TiPtSn(110) [F-43m] covered by Ca<sub>2</sub>Ge(011) [Pnma] by r2SCAN+rVV10 → work of separation W<sub>sep</sub> 1.99 J m⁻², shortest film–substrate distance 2.58 Å, interface dipole barrier -1.97 eV
Re(0001) on top of baddeleyite-structured HfO<sub>2</sub>(−111) by r2SCAN+rVV10 (remark: this method failed a lab check: a work of adhesion's change between two substrates) → work of separation W<sub>sep</sub> 1.60 J m⁻², work of adhesion W<sub>ad</sub> (at most 2γ_metal) 1.60 J m⁻², wetting angle 120 deg
MoS<sub>2</sub>(0001) [P6<sub>3</sub>/mmc] covered by Sr<sub>3</sub>Ti<sub>2</sub>O<sub>7</sub>(001) [I4/mmm] by r2SCAN+rVV10 → work of separation W<sub>sep</sub> 0.452 J m⁻², shortest film–substrate distance 3.19 Å, interface dipole barrier -0.767 eV
Ag<sub>2</sub>GeO<sub>3</sub>(010) [P2<sub>1</sub>2<sub>1</sub>2<sub>1</sub>] covered by ZnPtF<sub>6</sub>(01-12) [R-3] by r2SCAN+rVV10 → work of separation W<sub>sep</sub> 0.743 J m⁻², shortest film–substrate distance 1.94 Å, interface dipole barrier 1.03 eV
ScTe(10-11) [P6<sub>3</sub>/mmc] covered by V(100) [Im-3m] by r2SCAN+rVV10 → work of separation W<sub>sep</sub> 2.68 J m⁻², shortest film–substrate distance 2.66 Å, CPD 0.483 eV
Cu(110) [Fm-3m] covered by LaS(100) [Fm-3m], lattice match 4 by r2SCAN+rVV10 → work of separation W<sub>sep</sub> 1.66 J m⁻², shortest film–substrate distance 2.42 Å, CPD -2.46 eV
Au(111) on top of Mo-terminated MoC(0001) by r2SCAN+rVV10 → work of separation W<sub>sep</sub> 4.06 J m⁻², work of adhesion W<sub>ad</sub> (at most 2γ_metal) 2.45 J m⁻², wetting angle 0 deg, interlayer distance at the interface 2.25 Å
Lu<sub>2</sub>Si<sub>2</sub>O<sub>7</sub>(110) [C2/m] covered by NiTe<sub>2</sub>(0001) [P-3m1] by r2SCAN+rVV10 (remark: this method failed a lab check: work of separation) → work of separation W<sub>sep</sub> 0.440 J m⁻²
Hf<sub>2</sub>S(0001) [P6<sub>3</sub>/mmc] covered by Cd(0001) [P6<sub>3</sub>/mmc] by r2SCAN+rVV10 → work of separation W<sub>sep</sub> 2.36 J m⁻², shortest film–substrate distance 2.93 Å, CPD -0.537 eV
CaAgP(10-10) [P-62m] covered by TlSe(100) [I4/mcm] by r2SCAN+rVV10 → work of separation W<sub>sep</sub> 1.15 J m⁻², shortest film–substrate distance 2.32 Å, interface dipole barrier 2.26 eV
Ge(111) [Fd-3m] covered by Ag(100) [Fm-3m], lattice match 3 by r2SCAN+rVV10 (remark: this method failed a lab check: work of separation) → work of separation W<sub>sep</sub> 1.97 J m⁻²
RbTmO<sub>2</sub>(0001) [R-3m] covered by TiN(100) [Fm-3m] by r2SCAN+rVV10 (remark: this method failed a lab check: work of separation) → work of separation W<sub>sep</sub> 0.255 J m⁻²
Mg<sub>2</sub>Sn(111) [Fm-3m] covered by KTbS<sub>2</sub>(10-14) [R-3m], lattice match 2 by r2SCAN+rVV10 → work of separation W<sub>sep</sub> 0.703 J m⁻², shortest film–substrate distance 2.51 Å, interface dipole barrier -0.835 eV
F-43m GaN(110) on Pm-3m LaAlO3(110) by r2SCAN+rVV10 → work of separation W<sub>sep</sub> 2.28 J m⁻², shortest film–substrate distance 1.86 Å, interface dipole barrier 0.776 eV
LaRh(001) [Cmcm] covered by Ca(100) [Fm-3m], lattice match 3 by r2SCAN+rVV10 → work of separation W<sub>sep</sub> 1.72 J m⁻², shortest film–substrate distance 2.90 Å, CPD -0.381 eV
InGaP<sub>2</sub>(112) [P-4m2] [zincblende (110)] covered by HoS(100) [Fm-3m], lattice match 3 by r2SCAN+rVV10 (remark: this method failed a lab check: work of separation) → work of separation W<sub>sep</sub> 1.28 J m⁻²
Fm-3m CaF2(110) on Pnma Sb2S3(100) by r2SCAN+rVV10 → work of separation W<sub>sep</sub> 0.283 J m⁻², shortest film–substrate distance 2.81 Å, interface dipole barrier -0.507 eV
W(110) [Im-3m] covered by PdSb<sub>2</sub>(110) [Pa-3], lattice match 3 by r2SCAN+rVV10 → work of separation W<sub>sep</sub> 3.36 J m⁻², shortest film–substrate distance 2.66 Å, CPD -0.642 eV
CaPdF<sub>6</sub>(01-12) [R-3] covered by Ti<sub>2</sub>GaN(0001) [P6<sub>3</sub>/mmc] by r2SCAN+rVV10 (remark: this method failed a lab check: work of separation) → work of separation W<sub>sep</sub> 7.59 J m⁻²
Cu<sub>2</sub>CdGeTe<sub>4</sub>(110) [I-42m] covered by BN(110) [F-43m] by r2SCAN+rVV10 → work of separation W<sub>sep</sub> 0.453 J m⁻², shortest film–substrate distance 2.07 Å, interface dipole barrier 0.179 eV
Si<sub>3</sub>N<sub>4</sub>(10-10) [P6<sub>3</sub>/m] covered by Bi<sub>2</sub>S<sub>3</sub>(100) [Pnma] by r2SCAN+rVV10 → work of separation W<sub>sep</sub> 0.884 J m⁻², shortest film–substrate distance 2.15 Å, interface dipole barrier -1.09 eV
bilayer NbTe2Br2 by r2SCAN+rVV10 (remark: this method failed a lab check: work of separation) → ideal work of separation 0.242 J m⁻²
P4/mbm Ta3B2(100) on Pmmn Ag3Sn(001) by r2SCAN+rVV10 → work of separation W<sub>sep</sub> 2.69 J m⁻², shortest film–substrate distance 2.32 Å, CPD -0.229 eV
Cs<sub>2</sub>Se<sub>3</sub>(110) [Cmc2<sub>1</sub>] covered by AgGaSe<sub>2</sub>(101) [I-42d] by r2SCAN+rVV10 → work of separation W<sub>sep</sub> 0.386 J m⁻², shortest film–substrate distance 2.45 Å, interface dipole barrier 1.26 eV